{"formula": "Co(CO)4* → Co(CO)3* + CO* on I-precovered, Si-terminated CoSi2(111) (5.4 I/nm²)", "case": "supercell area of 1.12 nm²", "xc": "rev-vdW-DF2", "remark": "the barrier may be too high, as the path starts above the reactants' lowest state", "r(Co···C) of the scissile bond in the transition structure [Å]": 2.23, "absolute value of the transition-state imaginary frequency, frozen slab [1/cm]": 61, "transition-state net Bader charge of the adsorbate [e]": -1.68, "ΔE_ZPE‡ for the forward reaction [eV]": -0.04}
{"formula": "Co(CO)2* → Co(CO)* + CO* on the Al/Co-terminated CoAl(110) surface with 13.2 preadsorbed Al atoms/nm²", "case": "supercell area of 0.91 nm²", "xc": "rev-vdW-DF2", "r(Co···C) of the scissile bond in the transition structure [Å]": 2.50, "absolute value of the transition-state imaginary frequency, frozen slab [1/cm]": 133, "transition-state net Bader charge of the adsorbate [e]": -2.58, "ΔE_ZPE‡ for the forward reaction [eV]": -0.03}